{"formula": "substitutional F at the O site in low-density amorphous InGaZnO4 (ρ = 5.53 g/cm³)", "case": "oxygen site, original nearest neighbors: Ga 1.91 Å, Zn 2.01 Å, Zn 2.03 Å, Zn 2.19 Å", "xc": "HSE06 (relaxed in HSE06)", "remark": "a learned potential made the glass; not checked against measurements; one site in one model", "O-vacancy filling reaction energy vs. ½F2 (q_empty = 0, q_filled = +1, EF at CBM, favorable below zero) [eV]": -4.81, "O-vacancy filling reaction energy vs. ½F2 (q_empty = +2, q_filled = +1, EF at CBM, favorable below zero) [eV]": -4.67}